| crystal | space group | system | theory | remark | ΔHf [eV per atom] |
|---|---|---|---|---|---|
| PdNi | No. 12 | - | DFT-PBEsol | - | 0.04 |
| ilmenite CdSnO3 | R-3 | - | DFT-PBE | - | -1.41 |
| ordered Cd0.25Zn0.75O | No. 8 | P1 order with 46% unlike pairs | WC | - | -1.42 |
| Ti2HfCN2 | No. 139 | - | PET-MAD-S 1.6 (machine-learned potential) | - | -1.66 |
| NaInW2O8 | No. 13 | P2/c order with 100% unlike pairs | DFT (LDA) | - | -2.39 |
| CoPd3 | No. 123 | - | DFT-PBEsol | - | 0.13 |
| MoC2 | P6222 | - | PET-OMat-S (machine-learned potential) | - | 1.17 |
| PdFe | No. 221 | - | DFT-PBEsol | not the ground state | 0.11 |
| NaBiZr2O6 | P4/mmm | - | MACE-MPA-0+D3(BJ) (machine-learned potential) | - | -2.63 |
| ZrSeTe | No. 186 | - | vdW-DF-cx | - | -1.04 |
| GeSiCSn | No. 25 | - | DFT-PBE | - | 0.42 |
| RuPd2NiGe4 | No. 6 | - | DFT-PBE | - | -0.30 |
| TiNbO4 | No. 65 | - | DFT-r2SCAN | - | -3.04 |
| Mg2Cr2MnO8 | No. 31 | - | PBE+U | - | -2.32 |
| CdIn2Se2Te2 | No. 40 | - | DFT-r2SCAN | doubtful: it includes the strain energy of another functional's geometry | -0.59 |
| NaBiHf2O6 | R3 | - | DFT-PBEsol | - | -2.69 |